DFT results

Q: What does PBEsol give for the band of the wag of NH2 bonded to Si (one mode per cell) at the reacting site after the step NH3(g) → NH2* + H* (at the two atoms of one dimer (bare Si and bare Si)) on clean 2×1-reconstructed Si(001) surface (2.4 nm² cell) (remark: the product may have lower forms)?
A: The harmonic vibrational frequency is 374 cm-1.

Q: What does rev-vdW-DF2 give for the band of the C-C stretch of CH bonded to two C (mixed with the bend of CH bonded to two C; skeletal bend at CH bonded to two C; the 3rd highest in wavenumber of 3 such; one mode per cell) at the reacting site after the step OH* + aniline → NHPh* + H2O on hydroxylated (1̄11) surface of monoclinic HfO₂ with 2.3 terminal OH/nm² and 2.3 bridging OH/nm² (1.3 nm² cell) (remark: such values missed their lab check in r2SCAN+rVV10; the product may have lower forms)?
A: The harmonic vibrational frequency is 1023 cm-1.

Task: estimate the r²SCAN+rVV10 result for the band of the Si-N stretch of NH2 bonded to Si (mixed with the motion of the slab's own bonds; one mode per cell) at the reacting site before the step Mo(CO)6 → Mo(CO)5* + CO on β-Si₃N₄(0001) functionalized with NH₂ at 6.0/nm² and NH at 6.0/nm² (1.5 nm² cell) (remark: such values missed their lab check in r2SCAN+rVV10).
Answer: harmonic vibrational frequency 837 cm-1 and harmonic frequency of the deuterated isotopologue (D replacing H) 796 cm-1

Task: estimate the PBEsol result for the band of the antisymmetric N-H stretch of NH2 bonded to Si (4 modes per cell) at the reacting site after the step N-H* + HfCl4 → N-HfCl3* + HCl on α-cristobalite SiO₂(101) surface with 4.9 NH₂/nm² (1.6 nm² cell) (remark: such values missed their lab check in r2SCAN+rVV10; one of several forms of this termination; the product may have lower forms).
Answer: harmonic band position averaged over modes with intensities as weights 3489 cm-1

Task: estimate the HSE06 at r²SCAN's lattice result for the (Si_{Al}–Hᵢ) defect complex in corundum (aluminium oxide) (charge 0, C1 symmetry, local vibrational mode: the 3rd highest of 3, a bend or wag of H across its bond to Si) (remark: the structure may be metastable in r2SCAN).
Answer: harmonic frequency 1165 cm-1